## TiSi<sub>2</sub>O<sub>6</sub> (amorphous), one N2 molecule, at one cell's bottleneck, in a ring of 1 Ti, 7 Si and 8 O atoms, centred 1.7 Å from the nearest atom of the undisturbed glass, closest contact N to O 2.64 Å
r2SCAN+rVV10 results
remark: a learned potential made the glass
hopping distance for the barrier crossing: 6.3 Å
maximum displacement of any glass atom between the initial and final states of the hop: 0.7 Å
energy barrier for that single jump from its higher-energy side at coarser settings: 1.08 eV
energy barrier for that single jump from its lower-energy side at coarser settings: 1.27 eV

## GeSe<sub>2</sub> (amorphous), one CO2 molecule, single-cell bottleneck, center-to-nearest-atom distance 2.28 Å in the pristine glass, closest approach 3.00 Å between O and Se
r2SCAN+rVV10 results
remark: a learned potential made the glass
hopping distance for the barrier crossing: 2.6 Å
maximum displacement of any glass atom between the initial and final states of the hop: 0.4 Å
energy barrier for that single jump from its higher-energy side at coarser settings: 0.14 eV
energy barrier for that single jump from its lower-energy side at coarser settings: 0.27 eV

## amorphous GeS2, one NH3 molecule, at one cell's bottleneck, in a ring of 11 Ge and 11 S atoms, centred 2.4 Å from the nearest atom of the undisturbed glass, closest contact H to S 2.24 Å
r2SCAN+rVV10 results
remark: a learned potential made the glass; the barrier is only a lower bound for its path; a lower path may be missing
hopping distance for the barrier crossing: 1.7 Å
maximum displacement of any glass atom between the initial and final states of the hop: 0.5 Å
energy barrier for that single jump from its higher-energy side at coarser settings: 0.15 eV
energy barrier for that single jump from its lower-energy side at coarser settings: 0.57 eV